We ran DFT (PBEsol) on Zn substituting for Cu (site 3 of 3) in Y2Cu4SnGe3 (space group C222) (1 in 12) and found that its ΔE_sub is 0.4 eV.
When a substitutional Si impurity at the Pd site (Si(Pd)) in δ-Al3Pd2 (1 in every 18 substituted) is calculated with HSE06 hybrid DFT, the ΔE_sub is 2.7 eV.
We ran r2SCAN meta-GGA on a substitutional Al impurity at the Cd site (Al(Cd)) (site 5 of 5) in Zn2Cd5S7 (space group #1) (1 in every 10 substituted) and found that its ΔE_sub is 0.3 eV.
We ran HSE06 hybrid DFT on a substitutional As impurity at the O site (As(O)) (site 4 of 5) in Ta2Sr2O7 (space group #63) (1 in every 28 substituted) and found that its ΔE_sub is 6.5 eV.
We ran r2SCAN+SOC on a substitutional Cd impurity at the Na site (Cd(Na)) in InNaGe (space group #216) (1 in every 8 substituted) and found that its ΔE_sub is 1.2 eV.
When a substitutional Au impurity at the In site (Au(In)) in NaCl-type InP (1 in every 27 substituted) is calculated with DFT-LDA (remark: doubtful: it includes the strain energy of another functional's geometry), the ΔE_sub is 0.5 eV.
When a substitutional Cd impurity at the Al site (Cd(Al)) (site 2 of 4) in Al4GaBP6 (space group #1) (1 in every 8 substituted) is calculated with WC (remark: doubtful: it includes the strain energy of another functional's geometry), the ΔE_sub is 1.8 eV.
When Hf substituting for V in VZn7 (space group Fm-3m) (1 in 4) is calculated with MACE-MPA-0 (machine-learned potential), the ΔE_sub is -0.3 eV.
When a substitutional Hg impurity at the Al site (Hg(Al)) in Al3Cu2Y (space group #191) (1 in every 18 substituted) is calculated with HSE06 hybrid DFT, the ΔE_sub is 0.4 eV.
We ran TM on a substitutional Cl impurity at the Se site (Cl(Se)) in Bi2Sc2K2Se (space group #139) (1 in every 5 substituted) (remark: doubtful: it includes the strain energy of another functional's geometry) and found that its ΔE_sub is 0.0 eV.
When sodium substituting for scandium in rock-salt scandium monoselenide (substituted fraction x = 1/16) is calculated with HSE06 hybrid DFT, the ΔE_sub is -0.2 eV.
We ran DFT (PBEsol) on a substitutional Si impurity at the Sb site (Si(Sb)) in SnCsSb (space group #186) (1 in every 8 substituted) (remark: doubtful) and found that its ΔE_sub is 1.2 eV.
We ran DFT (PBEsol) on a substitutional Ti impurity at the Hf site (Ti(Hf)) in AlHf4P (space group #124) (1 in every 16 substituted) and found that its ΔE_sub is 0.2 eV.
We ran MACE-MPA-0 (machine-learned potential) on a substitutional Pd impurity at the Ni site (Pd(Ni)) in rhombohedral Ni3C (1 in every 24 substituted) and found that its ΔE_sub is 0.6 eV.
When a substitutional Ge impurity at the N site (Ge(N)) (site 2 of 2) in CaSiN2 (space group #33) (1 in every 16 substituted) is calculated with BLYP (remark: doubtful: it includes the strain energy of another functional's geometry), the ΔE_sub is 5.3 eV.
When a substitutional Cd impurity at the In site (Cd(In)) in InCo2Y (space group #51) (1 in every 8 substituted) is calculated with PET-OMat-S (machine-learned potential), the ΔE_sub is 0.2 eV.
We ran r2SCAN meta-GGA on a substitutional O impurity at the P site (O(P)) (site 2 of 2) in AuSr8P5 (space group #82) (1 in every 10 substituted) and found that its ΔE_sub is -1.4 eV.
When a substitutional Ta impurity at the Ti site (Ta(Ti)) (5-fold site) in Ti5P3 (space group #193) (1 in every 20 substituted) is calculated with r2SCAN meta-GGA, the ΔE_sub is 0.8 eV.
We ran DFT-LDA on P substituting for Se (site 2 of 2) in ZnIn2S2Se2 (space group P1) (1 in 10) (remark: doubtful: it includes the strain energy of another functional's geometry) and found that its ΔE_sub is 2.0 eV.
When Bi substituting for Ta in ZrTi2TaN4 (space group P2/m) (1 in 4) is calculated with r2SCAN+D3(BJ), the ΔE_sub is 6.6 eV.
We ran r2SCAN+D3(BJ)-ATM on a substitutional Ba impurity at the Cs site (Ba(Cs)) in ordered Cs0.5K0.5ClF (space group #107) (1 in every 5 substituted) and found that its ΔE_sub is -4.0 eV.
When a substitutional K impurity at the La site (K(La)) (7-fold site) in Pb4Ni3La4 (space group #146) (1 in every 12 substituted) is calculated with r2SCAN meta-GGA, the ΔE_sub is 1.3 eV.
When a substitutional Bi impurity at the Ti site (Bi(Ti)) in anti-CdI2-type Ti2O (space group #164) (1 in every 18 substituted) is calculated with PET-MAD-S 1.6 (machine-learned potential), the ΔE_sub is 3.0 eV.
When a substitutional Sb impurity at the Si site (Sb(Si)) in monoclinic Pt3Si (1 in every 8 substituted) is calculated with PET-MAD-S 1.6 (machine-learned potential), the ΔE_sub is 1.9 eV.
When a substitutional In impurity at the Al site (In(Al)) in AlZnTi3 (space group #15) (1 in every 6 substituted) is calculated with DFT (PBEsol), the ΔE_sub is 0.4 eV.
We ran TM on Cd substituting for Pt (next to 3 Pt and 3 Te) in mitrofanovite Pt3Te4 (space group R-3m) (1 in 12) (remark: doubtful: it includes the strain energy of another functional's geometry) and found that its ΔE_sub is 1.1 eV.
We ran MACE-MPA-0 (machine-learned potential) on a substitutional N impurity at the C site (N(C)) (4-fold site) in ordered Sn0.5Si3.5Ge3C (space group #8) (1 in every 6 substituted) and found that its ΔE_sub is -1.1 eV.
When a substitutional In impurity at the Ge site (In(Ge)) (site 5 of 8) in Sn3Ge8Si3 (space group #8) (1 in every 16 substituted) is calculated with HSE06 hybrid DFT, the ΔE_sub is 0.5 eV.
When Bi substituting for V in ScVO4 (space group C2/c) (1 in 4) is calculated with DFT (PBEsol) (remark: doubtful: two programs disagree under PBEsol), the ΔE_sub is 6.2 eV.
When a substitutional Au impurity at the Al site (Au(Al)) in Al2MgO4 (space group #63) (1 in every 12 substituted) is calculated with HSE06 hybrid DFT, the ΔE_sub is 10.8 eV.
When Pd substituting for Cd in Cu2CdSiS4 (space group Pmn21) (1 in 4) is calculated with r2SCAN+D3(BJ)-ATM (remark: doubtful: it includes the strain energy of another functional's geometry), the ΔE_sub is 1.8 eV.
When a substitutional Be impurity at the Cu site (Be(Cu)) in chalcopyrite InCuS2 (1 in every 8 substituted) is calculated with r2SCAN+D3(BJ)-ATM, the ΔE_sub is 0.0 eV.